First-principles data

orthorhombic ordered Ta1.5Nb0.5Si (space group Cmmm, orthorhombic), (100) face; r²SCAN; surface formation energy 2.78 J/m2